P63/mmc MoSe2(0001) on Cmcm BaPdS2(010)
functional: r2SCAN+rVV10
work of separation: 0.44 J/m²
shortest distance across: 3.51 Å
interface dipole: 0.86 eV

P4/ncc Sr3SiO5(110) on P63/mmc MoS2(0001)
functional: r2SCAN+rVV10
work of separation: 0.40 J/m²
shortest distance across: 2.81 Å
interface dipole: -0.85 eV